1. orthorhombic Zr2PdC in No. 63: r2SCAN meta-GGA minimum zirconium–carbon bond distance d_min 2.29 angstrom, minimum zirconium–palladium bond distance d_min 2.75 angstrom
2. triclinic NaCo2(SO3)2(OH)·H2O in No. 2: r2SCAN+U+rVV10 minimum hydrogen–oxygen bond distance d_min 0.97 angstrom, minimum sulfur–oxygen bond distance d_min 1.51 angstrom, minimum cobalt–oxygen bond distance d_min 2.04 angstrom, minimum sodium–oxygen bond distance d_min 2.34 angstrom
3. orthorhombic NiRuIr in No. 40: r2SCAN meta-GGA minimum ruthenium–iridium bond distance d_min 2.57 angstrom, minimum nickel–ruthenium bond distance d_min 2.58 angstrom
4. RhPd2Pt2 in R-3m: r2SCAN meta-GGA minimum rhodium–platinum bond distance d_min 2.74 angstrom, nearest-neighbour spacing d(Pd–Pd) 2.75 angstrom
5. La4Sb2TeS in Imma: r2SCAN+rVV10 minimum lanthanum–sulfur bond distance d_min 3.09 angstrom, minimum lanthanum–antimony bond distance d_min 3.15 angstrom, minimum lanthanum–tellurium bond distance d_min 3.21 angstrom
6. tetragonal Sc2ZrAlN in No. 123: r2SCAN meta-GGA minimum scandium–nitrogen bond distance d_min 2.19 angstrom, minimum zirconium–nitrogen bond distance d_min 2.23 angstrom, minimum zirconium–aluminum bond distance d_min 3.10 angstrom
7. monoclinic Na5CeO4 in No. 12: r2SCAN+U minimum cerium–oxygen bond distance d_min 2.18 angstrom, minimum sodium–oxygen bond distance d_min 2.31 angstrom
8. La8Co3Ru in Cm: r2SCAN meta-GGA minimum lanthanum–cobalt bond distance d_min 2.37 angstrom, minimum lanthanum–ruthenium bond distance d_min 2.47 angstrom